Simulation summary

## monoclinic MnFeAs2 (space group C2/m, no. 12)
r2SCAN meta-GGA results
density: 6.69 g/cm³
energy above competing phases: 46 meV/atom
cohesive energy: 3.64 eV/atom
states at Fermi level: 0.62 per eV per atom

## monoclinic Ba2V2Te2O11 (space group P21/m, no. 11)
r2SCAN meta-GGA results
density: 4.83 g/cm³
energy above competing phases: 2 meV/atom
cohesive energy: 5.24 eV/atom

## orthorhombic HgV2O6 (space group Ccce, no. 68)
r2SCAN+rVV10 results
density: 5.86 g/cm³
energy above competing phases: 157 meV/atom
cohesive energy: 5.02 eV/atom

## rhombohedral LiGeTa2O6 (space group R3m, no. 160)
r2SCAN meta-GGA results
density: 6.95 g/cm³
energy above competing phases: 272 meV/atom
cohesive energy: 6.27 eV/atom
states at Fermi level: 0.25 per eV per atom

## tetragonal Na2ZnNiO4 (space group P4122, no. 91)
r2SCAN meta-GGA results
density: 4.89 g/cm³
energy above competing phases: 20 meV/atom
cohesive energy: 3.90 eV/atom

## monoclinic Ca12SiC23 (space group Pm, no. 6)
r2SCANh results
density: 2.18 g/cm³
energy above competing phases: 166 meV/atom

## trigonal MgPdWO6 (space group P312, no. 149)
r2SCAN meta-GGA results
density: 6.81 g/cm³
energy above competing phases: 107 meV/atom
cohesive energy: 5.24 eV/atom

## CsY3Ru8Ge4Si2As2 (space group P4mm)
r2SCAN meta-GGA results
density: 7.36 g/cm³
energy above competing phases: 92 meV/atom
cohesive energy: 5.34 eV/atom
states at Fermi level: 0.51 per eV per atom

## Zn15RhTe16 (space group I-42m)
r2SCAN+rVV10 results
density: 5.81 g/cm³
cohesive energy: 2.68 eV/atom

## Mg2In2Se5 (space group Pm)
r2SCAN+rVV10 results
density: 4.84 g/cm³
energy above competing phases: 34 meV/atom
cohesive energy: 3.50 eV/atom

## rhombohedral K2Pt8Zn (space group R-3m, no. 166)
r2SCAN meta-GGA results
density: 14.58 g/cm³
cohesive energy: 4.66 eV/atom
states at Fermi level: 0.52 per eV per atom

## LiAcMg7Zn15N16 (space group P3m1)
r2SCANh results
density: 5.90 g/cm³
energy above competing phases: 59 meV/atom

## orthorhombic V2MoO8 (space group Cmm2, no. 35)
r2SCAN+rVV10 results
density: 3.82 g/cm³
energy above competing phases: 48 meV/atom
cohesive energy: 5.82 eV/atom

## triclinic Ga5Cr(BO3)6 (space group P-1, no. 2)
r2SCAN meta-GGA results
density: 4.86 g/cm³
energy above competing phases: 0 meV/atom
cohesive energy: 5.91 eV/atom

## triclinic PbS (space group P-1, no. 2)
r2SCAN+rVV10 results
density: 7.48 g/cm³
energy above competing phases: 37 meV/atom
cohesive energy: 3.72 eV/atom
lab value: PbS (Fm-3m): cohesive energy 2.976 eV per atom (298 K); PbS (galena, Fm-3m): density 7.57 g/cm³ (295.55 K, natural galena)

## YInO3 (space group P63cm)
r2SCAN meta-GGA results
density: 5.97 g/cm³
energy above competing phases: 4 meV/atom
cohesive energy: 5.85 eV/atom

## Rh6Au2Zn6Te (space group P-4m2)
r2SCAN meta-GGA results
density: 11.19 g/cm³
cohesive energy: 3.67 eV/atom
states at Fermi level: 0.421 per eV per atom

## triclinic PbThCl6 (space group P-1, no. 2), spin-restricted
r2SCAN+rVV10 results
density: 4.78 g/cm³
cohesive energy: 4.27 eV/atom

## orthorhombic LaRu2SbN (space group Cmcm, no. 63)
r2SCAN meta-GGA results
density: 8.78 g/cm³
energy above competing phases: 64 meV/atom
cohesive energy: 5.42 eV/atom
states at Fermi level: 0.34 per eV per atom

## Ni3Pd (space group P63/mmc)
r2SCAN meta-GGA results
density: 9.97 g/cm³
energy above competing phases: 80 meV/atom
cohesive energy: 4.44 eV/atom
states at Fermi level: 1.28 per eV per atom

## tetragonal ScCoGa5 (space group P4/mmm, no. 123)
r2SCAN meta-GGA results
density: 6.81 g/cm³
energy above competing phases: -22 meV/atom
cohesive energy: 3.71 eV/atom
states at Fermi level: 0.29 per eV per atom

## CaCdBe(SO4)F4 (space group Amm2)
r2SCAN meta-GGA results
density: 3.82 g/cm³
energy above competing phases: 18 meV/atom
cohesive energy: 4.74 eV/atom

## monoclinic Hf3N4 (space group C2/c, no. 15)
r2SCAN meta-GGA results
density: 10.71 g/cm³
energy above competing phases: 44 meV/atom
cohesive energy: 7.29 eV/atom
lab value: Hf3N4 (cubic (c-Hf3N4), I-43d): density 13.06 g/cm³

## rhombohedral NaFe(CO3)(SeO3) (space group R3, no. 146)
r2SCAN+U+rVV10 results
density: 3.87 g/cm³
energy above competing phases: 56 meV/atom

## orthorhombic Y2W3O12 (space group Pbcn)
r2SCAN+U results
density: 4.26 g/cm³
energy above competing phases: 20 meV/atom
lab value: density 4.4 g/cm³

## rhombohedral Mg2Hf3N2 (space group R-3m, no. 166)
r2SCAN meta-GGA results
density: 8.94 g/cm³
energy above competing phases: 81 meV/atom
cohesive energy: 5.65 eV/atom
states at Fermi level: 0.50 per eV per atom

## hexagonal CaMnFeO4 (space group P-6, no. 174)
r2SCAN+U results
density: 4.68 g/cm³
energy above competing phases: 104 meV/atom

## orthorhombic CsCuS (space group Cmcm, no. 63)
rev-vdW-DF2 results
density: 4.07 g/cm³
energy above competing phases: 38 meV/atom

## Gd3Mg2AlSi2O12 (space group I41/acd)
r2SCAN meta-GGA results
density: 5.82 g/cm³
energy above competing phases: -11 meV/atom
cohesive energy: 6.54 eV/atom

## orthorhombic Ba2Sr2O(O2)3 (space group Pmma, no. 51)
r2SCAN+rVV10 results
density: 5.10 g/cm³
energy above competing phases: 64 meV/atom
cohesive energy: 4.83 eV/atom

## rhombohedral NbMoNi3Si (space group R3m, no. 160)
r2SCAN meta-GGA results
density: 8.74 g/cm³
energy above competing phases: 35 meV/atom
cohesive energy: 5.54 eV/atom
states at Fermi level: 0.88 per eV per atom

## orthorhombic Ba6Sc2Te3O18 (space group Immm, no. 71)
r2SCAN meta-GGA results
density: 6.28 g/cm³
energy above competing phases: -50 meV/atom
cohesive energy: 5.33 eV/atom